{"compound": "Na2TlCeSe4", "space_group": "#10", "method": "r²SCAN+rVV10", "states at the Fermi level [per eV per atom]": 0.72}
{"compound": "YZr2In", "space_group": "#123", "method": "r2SCAN", "states at the Fermi level [per eV per atom]": 0.88}
{"compound": "Y5MgIn3", "space_group": "#193", "method": "r2SCAN", "states at the Fermi level [per eV per atom]": 0.56}
{"compound": "LaMnRu", "space_group": "Imma", "method": "r2SCAN", "states at the Fermi level [per eV per atom]": 0.68}
{"compound": "CaLaCuSn", "space_group": "F-43m", "method": "r2SCAN", "states at the Fermi level [per eV per atom]": 0.30}
{"compound": "Ba2Ag3AuGa4", "space_group": "P-4m2", "method": "r2SCAN", "states at the Fermi level [per eV per atom]": 0.57}
{"compound": "Ba2EuReO6", "space_group": "#225", "method": "r2SCAN", "states at the Fermi level [per eV per atom]": 0.46}
{"compound": "Nb2Ru", "space_group": "P-3m1", "method": "r2SCAN", "states at the Fermi level [per eV per atom]": 0.42}
{"compound": "Ca2Au3Si", "space_group": "#8", "method": "r2SCAN", "states at the Fermi level [per eV per atom]": 0.38}
{"compound": "Ti6GeBi2", "space_group": "#189", "method": "r2SCAN", "states at the Fermi level [per eV per atom]": 0.58}
{"compound": "wurtzite HgTe", "space_group": "#186", "method": "r²SCAN+rVV10", "states at the Fermi level [per eV per atom]": 0.004}
{"compound": "TaZn5", "space_group": "#65", "method": "r2SCAN", "states at the Fermi level [per eV per atom]": 0.30}
{"compound": "BaSrPtGa", "space_group": "#160", "method": "r²SCAN+rVV10", "states at the Fermi level [per eV per atom]": 1.05}
{"compound": "W3Ge", "space_group": "#223", "method": "r2SCAN", "states at the Fermi level [per eV per atom]": 0.41}
{"compound": "La2AgIn3", "space_group": "#156", "method": "r2SCAN", "states at the Fermi level [per eV per atom]": 0.12}
{"compound": "TiPdCuAl", "space_group": "#216", "method": "r2SCAN", "states at the Fermi level [per eV per atom]": 0.45}